Computed values

## gaseous SnFI3, name: fluorotriiodotin
binary-encounter-Bethe (BEB) theory on G0W0 levels//ωB97X-D3(BJ) results
remark: this method missed its lab check
σ_max (total electron-impact ionization): 20.0 Å²

## single Na adatom on monolayer MoSe₂
transition-state theory on HSE06//r2SCAN+rVV10 with r2SCAN+rVV10's prefactor results
remark: the same calculation in r2SCAN+rVV10 missed its lab check on barriers; only a scale, as the barrier is under 3 kT
adatom hop rate per path along the easy diffusion direction at 250 °C: 1.9e+11 s⁻¹
adatom hop rate per path along the easy diffusion direction at 400 °C: 3.4e+11 s⁻¹

## a-In-Zn-O (cation ratio In:Zn = 1:1), O atom (bonded to 2 In and 2 Zn; 2.65 Å from the defect) at an O vacancy with one H 2.2 Å away (charge -1; as H on metal; the missing O was bonded to 2 In and 1 Zn; the metals nearest to the vacant site are In at 1.6 Å, In at 1.8 Å, Zn at 2.3 Å, In at 3.2 Å and In at 3.3 Å)
HSE06 on r2SCAN geometries results
remark: such values missed their lab check; a learned potential made the glass; the structure isn't a minimum in HSE06; it may ionize in a larger cell; metals trap two of the electrons, and in HSE06 such forms are almost never as stable as charge +1
¹⁷O quadrupole coupling constant (C_Q): -1.02 MHz

## substitutional P_Ti at the coincidence-site interface of C54-structure TiSi₂(001) with the (0001) surface of Ru, one solute atom per 0.79 nm², matched at 1:3 surface cells, rotated by 29.9°, Ru strained by 2% and 1.4%, with a the shortest axis and c the longest
r2SCAN results
remark: not checked against measurements; an idealized interface, with no sites tried inside the Ru
solute binding energy at the most stable site relative to a substitutional site in bulk TiSi₂, negative if bound: -2.03 eV

## oxygen adatom on ruthenium (10-10)
r2SCAN+rVV10 results
remark: not checked against measurements; the slab's magnetism may be an artefact
adsorption energy relative to the free atom (negative = bound): -5.707 eV

## α-cristobalite SiO₂(101) with 4.9 OCH₃ per nm², recoil ejection of SiO(CH3) from the surface, kick along the outward normal to the group SiO(CH3) as a whole, which has 3 Si-O bonds to the surface and whose Si lies 3.33 Å below the highest atom, 1.63 nm² cell at 0 K
r2SCAN results
mean length of its Si–O bonds with the surface prior to the kick: 1.62 Å
Si-O bond length within the group before the kick: 1.61 Å
C-O bond length within the group before the kick: 1.43 Å
group-internal mean C–H bond length, pre-kick: 1.09 Å
group Bader charge q_Bader before recoil: 2.44 e
pre-kick Bader charge of the kicked Si: 3.23 e

## aqueous complexation reaction Hg(C₂H₃O₂)(H₂O)₃⁺ + C₂H₃O₂⁻ = Hg(C₂H₃O₂)₂(H₂O)₂⁰ + H₂O, ligand, in any protonation state: acetate
r2SCAN-D4/SMD//B3LYP-D4 with no outer waters results
remark: the same calculation in ωB97M-V/SMD missed its lab check; the method's mean absolute error on like measurements is 10.1 log units
log10 K_assoc at T = 25 °C: 12.5

## hydroxyl-terminated α-Al₂O₃(0001) at a bridging OH coverage of 15.3 nm⁻², Ti atom (in ClTi; bonded to Cl, and to 3 O of the surface) of the adsorbed product of the step O-H* + (O)2TiCl2* → (O)3TiCl* + HCl (earlier: TiCl4 binds at O-H and loses Cl as HCl, then the grafted group loses Cl as HCl to another O-H), coverage 0.73 per nm²
PBEsol ΔSCF on r2SCAN+rVV10 geometries results
remark: not checked against measurements; the product may have lower forms; less sure, as electrons probably drifted into a level that the hole pulls down; less sure for a transition metal in a compound
Ti 2p3/2 CLS relative to Ti coordinated to 4 Cl in an isolated TiCl₄ molecule: -3.69 eV